[r2SCAN meta-GGA] KEuAsO4 in P21/m: calculated least direct gap = 0.16 eV